YRhAu2 [I4/mmm, no. 139]
functional: LDA
theoretical band gap: 0.00 eV

IrPt3 [Pmmm, no. 47]
functional: r²SCAN
ΔH_f: 0.06 eV/atom

Rh2CuGa [Fm-3m, no. 225]
functional: mBEEF
ΔH_f: -0.43 eV/atom

ZnInAlO4 [Imma, no. 74]
functional: HSE06
theoretical band gap: 3.87 eV